Simulation summary

Al3NPSb (P3m1) | r2SCAN meta-GGA | Drude plasma energy ħω_p averaged over directions 2.658 eV | unscreened plasma energy in the basal plane 2.973 eV | orientationally averaged ρλ figure of merit 41.05 10⁻¹⁶ Ω m² | basal-plane ρλ 34.83 10⁻¹⁶ Ω m² | ρλ along the c-axis 63.83 10⁻¹⁶ Ω m²
HfSnSi2O8 (I-4m2) | SG4 | average volume per atom 10.7 Å^3/atom
MgAs2O6 (P-31m), uniaxial strain ∥ [11-20]: -2.4% | AM05 | calculated Eg^dir 3.472 eV
ordered Hf0.5Ti0.5SeTe (P-3m1), uniaxial strain ∥ [11-20]: +1.5% | r2SCAN+D3(BJ) | lowest optical phonon frequency at Γ (imaginary shown as negative) 26.00 cm^-1
ordered Ba0.5Ca1.5Ag (P4mm) | r2SCAN meta-GGA | density of states N(E) averaged over approximately EF ± 0.4 eV 0.838 states/eV per atom | highest Γ-point phonon frequency of the simulation cell 176.2 cm^-1
SrCa5Sb3At3 (Cm), at a pressure of 6 GPa | HSE06 hybrid DFT | calculated electronic band gap 1.35 eV
Sr2CuO3 (Immm), +2.4% biaxial strain in the (001) plane, other dimensions held | PBEsol+DMFT | maximum dynamically screened moment of a d shell in the paramagnetic state 0.118 Bohr magnetons | highest instantaneous on-site magnetic moment of the d electrons 0.752 Bohr magnetons | quasiparticle mass enhancement factor m*/mb 1.516
Ta2HfMoP4 (Pmm2) | DFT (PBEsol) | enthalpy of formation -1.00 eV atom⁻¹